Simulation summary

Within DFT-HSE06, O vacancy with added S near the amorphous HfO2/amorphous InGaZnO4 interface (0.8 Å into the a-InGaZnO4 from interface 1) (remark: one site in one model; a metastable level; includes a wider rearrangement of the stack; this method missed its lab check) is found to have a transition level above valence band of amorphous InGaZnO4 (+3/+2) of 1.48 eV. vacant O site near the boundary between non-crystalline Al2O3 and non-crystalline InGaZnO4 (site with 2 Ga and 1 Zn neighbors in amorphous InGaZnO4, 2.4 Å away from interface 1) was studied in TASK (remark: one site in one model; a metastable level in HSE06; the glass itself may hold the carrier; the same calculation in HSE06 missed its lab check), where its transition level above valence band of amorphous InGaZnO4 (+1/0) equals 1.50 eV. Within DFT-HSE06, interstitial H near the interface of amorphous SiO2 on amorphous InGaZnO4 (5.7 Å into the amorphous SiO2 from interface 1, bonded to 1 O at charge +1, bonded to 1 Si at charge -1) (remark: one site in one model; one charge is only metastable; its depth differs with its charge; this method missed its lab check) is found to have a transition level above valence band of amorphous InGaZnO4 (+1/0) of 4.74 eV, a transition level below conduction band of amorphous InGaZnO4 (+1/0) of -2.11 eV, a transition level above valence band of amorphous SiO2 (+1/0) of 5.50 eV and a transition level below conduction band of amorphous SiO2 (+1/0) of 1.97 eV.